Calculated properties

| Crystal | Symmetry | System | Method | Remark | Result |
|---|---|---|---|---|---|
| HfZr2Ti5N4 | Pmm2 | - | PBEsol+DMFT | - | long-time d-shell moment in the paramagnet (maximum over sites) 0.110 μ_B; largest instantaneous d-shell magnetic moment 1.554 μ_B |
| MgPdCuO4 | Imma, No. 74 | - | PBEsol+DMFT | - | long-time d-shell moment in the paramagnet (maximum over sites) 0.905 μ_B; largest instantaneous d-shell magnetic moment 0.964 μ_B |
| Ir3Pt | P4/mmm, No. 123 | Ni(Pt) defect, sublattice concentration 1/8 | PBEsol+DMFT | - | long-time d-shell moment in the paramagnet (maximum over sites) 0.298 μ_B; largest instantaneous d-shell magnetic moment 1.060 μ_B |
| Co2Pt2Ni3 | R-3m, No. 166 | (11-20)-oriented surface, 5.2 Å slab | PBEsol+DMFT | - | long-time d-shell moment in the paramagnet (maximum over sites) 1.740 μ_B; largest instantaneous d-shell magnetic moment 1.937 μ_B |
| SrCu3O4 | P4/mmm, No. 123 | Ar(i)⁰ defect, 32 atoms/cell | PBEsol+DMFT | - | long-time d-shell moment in the paramagnet (maximum over sites) 0.840 μ_B; largest instantaneous d-shell magnetic moment 0.932 μ_B |
| Fe6Al2GaB6 | C2/m | - | PBEsol+DMFT | - | long-time d-shell moment in the paramagnet (maximum over sites) 0.758 μ_B; largest instantaneous d-shell magnetic moment 1.812 μ_B; quasiparticle mass renormalization 2.225 |
| Mo2V2S3Se5 | Pm, No. 6 | Cr(Mo) defect (next to 4 S and 2 Se), sublattice concentration 1/4 | PBEsol+DMFT | - | long-time d-shell moment in the paramagnet (maximum over sites) 1.032 μ_B; largest instantaneous d-shell magnetic moment 2.210 μ_B |
| MnCo4Ga3 | R-3m, No. 166 | - | PBEsol+DMFT | - | long-time d-shell moment in the paramagnet (maximum over sites) 3.419 μ_B; largest instantaneous d-shell magnetic moment 3.602 μ_B |
| ZnNi2Se4 | I41/amd, No. 141 | Al(Zn) defect, sublattice concentration 1/4 | PBEsol+DMFT | - | long-time d-shell moment in the paramagnet (maximum over sites) 0.301 μ_B; largest instantaneous d-shell magnetic moment 1.127 μ_B |
| CdMnBr4 | R-3m, No. 166 | Au(Mn) defect, sublattice concentration 1/4 | PBEsol+DMFT | - | long-time d-shell moment in the paramagnet (maximum over sites) 4.875 μ_B; largest instantaneous d-shell magnetic moment 4.887 μ_B |
| L12 ZrRh3 | - | Hf(Zr) defect, sublattice concentration 1/8 | PBEsol+DMFT | - | long-time d-shell moment in the paramagnet (maximum over sites) 0.085 μ_B; largest instantaneous d-shell magnetic moment 1.252 μ_B |
| NbFe8Al3 | P3m1 | - | PBEsol+DMFT | - | long-time d-shell moment in the paramagnet (maximum over sites) 1.171 μ_B; largest instantaneous d-shell magnetic moment 2.077 μ_B |
| BC8 Si | - | Ni(Si) defect, sublattice concentration 1/64 | PBEsol+DMFT | - | long-time d-shell moment in the paramagnet (maximum over sites) 0.068 μ_B; largest instantaneous d-shell magnetic moment 0.956 μ_B |
| CoPt4 | I4/mmm, No. 139 | V(Pt)⁰ defect (next to 12 Pt), 25 atoms/cell | PBEsol+DMFT | - | long-time d-shell moment in the paramagnet (maximum over sites) 1.571 μ_B; largest instantaneous d-shell magnetic moment 1.917 μ_B |
| Y2Co3AlGe4 | P-4m2, No. 115 | Ga(Al) defect, sublattice concentration 1/4 | PBEsol+DMFT | - | long-time d-shell moment in the paramagnet (maximum over sites) 0.486 μ_B; largest instantaneous d-shell magnetic moment 1.484 μ_B |
| Ti3V3C5N | P4/mmm, No. 123 | O(C) defect (site 3 of 3), sublattice concentration 1/20 | PBEsol+DMFT | - | long-time d-shell moment in the paramagnet (maximum over sites) 0.665 μ_B; largest instantaneous d-shell magnetic moment 1.839 μ_B |
| W2Mo4C5Si | P3m1 | V substituting for W (6-fold site), 25% V | PBEsol+DMFT | - | long-time d-shell moment in the paramagnet (maximum over sites) 0.192 μ_B; largest instantaneous d-shell magnetic moment 1.766 μ_B |
| Ba2LaRuO6 | R-3 | - | PBEsol+DMFT | not the ground state | long-time d-shell moment in the paramagnet (maximum over sites) 2.389 μ_B; largest instantaneous d-shell magnetic moment 2.700 μ_B |
| CaNiSb2 | P4/nmm, No. 129 | (1 0 0)-oriented surface, 4.3 Å slab | PBEsol+DMFT | - | long-time d-shell moment in the paramagnet (maximum over sites) 0.094 μ_B; largest instantaneous d-shell magnetic moment 0.965 μ_B; quasiparticle mass renormalization 1.215 |
| RbMo3S3 | P63/m, No. 176 | Mn(Mo) defect, doped with 8.33% manganese | PBEsol+DMFT | - | long-time d-shell moment in the paramagnet (maximum over sites) 1.890 μ_B; largest instantaneous d-shell magnetic moment 2.506 μ_B |
| ZrNbTi6Si8 | P2/m, No. 10 | - | PBEsol+DMFT | - | long-time d-shell moment in the paramagnet (maximum over sites) 0.132 μ_B; largest instantaneous d-shell magnetic moment 1.704 μ_B |
| V5S4 | I4/m, No. 87 | - | PBEsol+DMFT | - | long-time d-shell moment in the paramagnet (maximum over sites) 0.243 μ_B; largest instantaneous d-shell magnetic moment 1.857 μ_B |
| Sr3HfFe2O9 | P-3m1, No. 164 | - | PBEsol+DMFT | - | long-time d-shell moment in the paramagnet (maximum over sites) 3.805 μ_B; largest instantaneous d-shell magnetic moment 3.960 μ_B |
| Ti5CrN6 | C2/m | (010) surface, 4.4 Å film | PBEsol+DMFT | not the ground state | long-time d-shell moment in the paramagnet (maximum over sites) 1.451 μ_B; largest instantaneous d-shell magnetic moment 2.153 μ_B |